HgPSe2S (P-1, #2) by r2SCAN+rVV10 => DOS-weighted average of E − E_VBM over occupied S 3p states -2.42 eV
Nb12IrAu3 (Pmmm, #47) by r²SCAN => atomic volume 18 Å^3/atom
IrSiSe (P2_1/c, #14) by r²SCAN => Bader volume averaged over Ir sites 21.3 Å³, Bader volume averaged over Si sites 9.9 Å³, Bader volume averaged over Se sites 20.8 Å³
La2Cu3Zn4Al (P-4m2, #115) by r²SCAN => absorption cross section per unit volume of a small sphere in water from 400 to 700 nm 24 μm²/μm³, absorption cross section per unit volume of a small sphere in water from 700 to 1350 nm 4.6 μm²/μm³
RbTl2(CO3)2 (P-1, #2) by r2SCAN+rVV10 => heat of formation -1.4 eV/atom
GdNiB5O10 (P21/c), 155Gd Mössbauer spectrum by r²SCAN => δ(Gd) relative to the SmPd3 source 0.61 mm/s, Gd Mössbauer quadrupole coupling constant e²qQ -11.19 mm/s, main component Vzz of the EFG tensor at Gd -25.4 ×10²¹ V/m², ηQ(Gd) 0.46
Ti4SnSb (I4mm, #107) by r²SCAN => product of resistivity and electron mean free path along the least favourable axis 33.0 ×10⁻¹⁶ Ω m²
Tl3MnCl7 (P4/mbm) by r2SCAN+U+rVV10 => main component Vzz of the EFG tensor at Mn -1.38 ×10²¹ V/m², ηQ(Mn) 0.44, magnitude of CQ(Mn) 11.0 MHz, highest ν_NQR(Mn) 3.20 MHz
Rh2InAl (P4/mmm, #123) by r²SCAN => product of resistivity and electron mean free path along the least favourable axis 17.1 ×10⁻¹⁶ Ω m²
CsNiCr2O8 (P-1, #2) by r2SCAN+U shifted to the HSE06 gap => refractive index in the long-wavelength limit 2.17, ε_inf 4.72, refractive index at 589 nm 2.47, double refraction at long wavelengths 0.211, birefringence at 589 nm 0.577, optical absorption edge at 1 μm⁻¹ (direct transitions only) 2.02 eV
Tl2CdSnTe4 (I-42m, #121) by r2SCAN+rVV10 => linear pressure coefficient of Eg -193 meV/GPa, calculated hydrostatic deformation potential of the gap (dE_g/dlnV) 5.08 eV, calculated change in the smallest direct energy gap per unit volumetric strain 3.88 eV, incompressibility K 26.3 GPa
EuAu5 (P6/mmm, #191) by r²SCAN => main component Vzz of the EFG tensor at Eu 11.6 ×10²¹ V/m², ηQ(Eu) 0.00, magnitude of CQ(Eu) 253 MHz, highest ν_NQR(Eu) 76.0 MHz